Calculated properties

ordered In0.5Ga0.5Se in R3m, no. 160, +1.5% uniaxial deformation along [1-100]
functional: r2SCAN+D3(BJ)
remark: without LO-TO splitting
highest Γ-point phonon frequency: 268 cm^-1

TiWO5 in Amm2, +2.4% biaxial strain in the (001) plane, other dimensions held
functional: DFT (PBE)
remark: doubtful
DOS within ~0.2 eV of EF: 0.077 states/eV per atom

wurtzite GeC
functional: DFT (PBE)
atomic volume: 12.3 A^3/atom

HgMnTe2 (mercury manganese telluride) in P-4m2, no. 115, -1.5% biaxial strain parallel to (001)
functional: DFT-LDA
atomic volume: 30.6 A^3/atom

LiPd intermetallic in R-3m, no. 166
functional: DFT (PBE)
remark: doubtful: it includes the strain energy of another functional's geometry
ΔE relative to P-6m2: 2.16 meV atom⁻¹

corundum-type Ti2O3 in R-3c, no. 167
functional: vdW-DF-C09
theoretical electronic band gap: 0.00 eV
experiment: band gap 0.1 eV (corundum, approximate, low-temperature insulating phase)

Cu2InGaO4 (copper indium gallium oxide) in P-3m1, no. 164, at the lattice parameters of Cu2InAlO4
functional: DFT (PBEsol)
Poisson's ratio from the Hill-averaged bulk and shear moduli: 0.386
longitudinal wave velocity of the polycrystalline aggregate: 5.970 km s⁻¹
polycrystalline transverse sound velocity: 2.569 km s⁻¹
ΘD (elastic): 380.8 K

InAlO3 in P63/mmc
functional: DFT (PBEsol)
remark: without LO-TO splitting
highest Γ-point phonon frequency: 760 cm^-1

RuCoGa2 in Fm-3m
functional: WC
avg. Fermi velocity vF: 5.505 10⁵ m/s

In2GaAlO6 (indium gallium aluminum oxide) in P-6m2, no. 187, +2% biaxial strain parallel to (11-20)
functional: DFT (PBEsol)
out-of-plane strain normal to (11-20): -1.848 %

CdI2-type MgBr2 in P-3m1
functional: GW (G0W0 from PBE)
theoretical electronic band gap: 6.56 eV
experiment: band gap 8.2 eV

CsCl-type AgMg, at the lattice parameters of AgCd
functional: DFT (PBEsol)
DOS within ~0.2 eV of EF: 0.278 states/eV per atom
avg. Fermi velocity vF: 12.73 10⁵ m/s

Co2PtNiSi4 (cobalt platinum nickel silicide) in Pm, no. 6, +2% (010) biaxial strain, out-of-plane dimension fixed
functional: vdW-DF-C09
DOS within ~0.2 eV of EF: 0.351 states/eV per atom
energy relative to the unstrained structure: 13.14 meV atom⁻¹
mean biaxial stress (tension positive): 7.768 GPa

TaNb2C3 (tantalum niobium carbide) in R32, no. 155, -1.5% uniaxial deformation along [0001]
functional: DFT (PBEsol)
min. optical phonon freq. at Γ (imag. as negative): 161.0 cm^-1

PbSnSe2 in Pmm2
functional: CHGNet 0.3.0 (machine-learned potential)
remark: doubtful
min. optical phonon freq. at Γ (imag. as negative): 19.97 cm^-1

Na5LiS6 (sodium lithium sulfide) in Amm2, no. 38
functional: PET-OMat-S (machine-learned potential)
E_form: -0.84 eV atom⁻¹

In2GaPAs2 in Immm, no. 71, 2 GPa
functional: PET-OMat-S (machine-learned potential)
atomic volume: 21.0 A^3/atom

PdPt3GeSi3 in Pm, no. 6
functional: rev-vdW-DF2
DOS within ~0.2 eV of EF: 0.260 states/eV per atom

double perovskite LiBa2ReO6 in Fm-3m, no. 225
functional: HSE06@PBE
theoretical direct gap Eg,dir: 3.629 eV

CuMg4As3 in P-6m2
functional: DFT (PBEsol)
cell parameter a: 4.386 angstrom
unit cell dimension c: 10.11 angstrom
mass density: 3.802 g/cm^3
average nearest-neighbour interatomic distance: 2.644 angstrom

Ag3CuSn2 intermetallic in Immm, no. 71
functional: DFT (PBEsol)
DOS within ~0.2 eV of EF: 0.339 states/eV per atom

TaRuSi (tantalum ruthenium silicide) in Ima2, no. 46, +2% (001) biaxial strain, out-of-plane dimension fixed
functional: DFT (r2SCAN)
average nearest-neighbour interatomic distance: 2.541 angstrom
shortest Ta nearest-neighbour distance: 2.593 angstrom
longest center-to-vertex distance in the Ta coordination polyhedron: 2.931 angstrom

PbRu3O8 in Cmmm, -1.5% biaxial strain in the (001) plane
functional: DFT (PBEsol)
atomic volume: 11.3 A^3/atom

ordered Sc0.8Al0.2N in R-3m, no. 166, -1.2% uniaxial deformation along [0001]
functional: PET-MAD-S 1.6 (machine-learned potential)
atomic volume: 10.6 A^3/atom